Calculated properties

DFT-r2SCAN predicts that a rhodium interstitial (Rh_i) in monoclinic hafnium oxide (#14) (total spin moment of 1 μB in the 0 charge state and 0 μB in the -1 charge state) (remark: one charge is never the lowest (negative U); one vibration describes it poorly; the host also self-traps holes; such barriers missed their lab check, and real ones can be far lower) has a Marcus barrier for hole capture in charge state -1 of 0.55 eV.
DFT-r2SCAN gives vacancy-assisted diffusion of substitutional silicon on molybdenum sites in Mo (molybdenum) (path: the lowest for long-range travel) (remark: a rival form or path lies close; the same calculation in PBEsol missed its lab check) an activation volume for migration (positive when the barrier increases with pressure) of -0.1 Å³, a biaxial strain sensitivity of the activation energy for migration, (110) plane, tension positive, signed minimum over orientations of -47 meV/%, a highest slope of migration energy vs. tensile biaxial strain in the (110) plane among hop orientations of 52 meV/%, a minimum strain derivative of the migration barrier over orientations, uniaxial stress along [100] (tensile strain positive) of -18 meV/% and a max. dE_m/dε over orientations (uniaxial stress ∥ [100], tensile ε > 0) of 11 meV/%.
rev-vdW-DF2 predicts that S substituting for Si at the coincidence interface of B20 CoSi(001) with two sheets of graphene (solute coverage of one atom per 0.77 nm², surface unit cells matched 4:15, relative rotation 15°, 0.8% and -3% strain on graphene) (remark: the same calculation in r2SCAN missed its lab check; an idealized interface, with no sites tried inside the graphene; the interface was relaxed in a higher electronic state) has a Δ(2γ_int) per solute atom in the Rice-Wang model, solute on the CoSi fracture surface (negative = embrittling) of -0.01 eV.
PBEsol on rescaled r2SCAN geometries gives diffusion of interstitial oxygen in Ni2Si (dinickel silicide) (#62) (remark: not checked against measurements) a migration energy Em within the (001) plane excluding ZPE of 1.25 eV and a diffusion barrier in the (001) plane with r2SCAN zero-point correction of 1.26 eV.
r2SCAN+rVV10 predicts that tetragonal (P42/nmc) HfO2 with Sc on 12.5% of the cation sites and compensating vacancies on 3.12% of the O sites (clamped to the polar phase's (111) plane at 0% biaxial strain, in its own lowest orientation, one quasi-random Hf28Sc4O62 cell) (remark: the tetragonal cell is distorted, and is tetragonal only on average) has a unit-cell volume per cation site of 32.97 Å³ and a mean of the two in-plane normal stresses (positive in tension) of 1.3 GPa.
DFT-r2SCAN predicts that Mn substituting for Al at the coincidence interface of RuAl(110) with Ti-terminated TiN(111) (area per solute 1.64 nm², supercell with 13:21 surface cells, rotation angle 11.3°, in-plane strains in TiN of 1.7% and -1.2%) (remark: not checked against measurements; an idealized interface, with no sites tried inside the TiN; the conductor would break within itself first) has a fracture-surface segregation energy of a substitutional solute relative to bulk RuAl, solute on the RuAl side (negative if bound) of -0.09 eV.
ωB97X-D3(BJ) gives gaseous ClF5 (name: chlorine pentafluoride) a shortest center-to-ligand Cl-F distance of 1.600 angstrom, a longest center-to-ligand Cl–F distance of 1.657 angstrom, a smallest angle subtended at chlorine by two bonded fluorine atoms of 86 ° and a largest ∠F–Cl–F of 172 °.
ωB97X-D3(BJ) predicts that the gas-phase ligand exchange RhCp(CO)2 + AlCl3 → RhCl(CO)2 + AlCpCl2 has a r_Rh–Cl (new bond in product 1) of 2.24 angstrom, a Mayer bond order of the new Rh-Cl bond in the first product of 0.84, a q_Hirshfeld(Rh) in product 1 of 0.27 e, a length of the newly formed Al–C bond in the second product of 2.19 angstrom, an Al-C Mayer BO (bond formed, product 2) of 2.18 and an Al Hirshfeld charge (product 2) of 0.46 e.